First-principles data

| Crystal | Symmetry | Case | Theory | Remark | Net spin moment (charge +2) [μB] |
|---|---|---|---|---|---|
| HfO2 | Pca21 | vacancy of Hf next to interstitial H | HSE06 | the host may rearrange around v_Hf–H_i(+2); a lower state of v_Hf–H_i(+2) may be missing | 1 |